According to GGA-PBEsol, orthorhombic Al2As2GaP (Imm2) has a volume per atom of 22.0 Å³/atom.
At the MACE-MPA-0 (machine-learned potential) level, Pd2Ni3In3 (P-62m) shows a volume per atom of 16.6 Å³/atom.
At the rev-vdW-DF2 level, trigonal Cu3P2Sc (P-3m1) shows a volume per atom of 13.9 Å³/atom.
According to PET-OMAD-S (machine-learned potential), tetragonal GaNi5P (P4/mmm) (-2% biaxial strain in the (100) plane) has a volume per atom of 11.0 Å³/atom.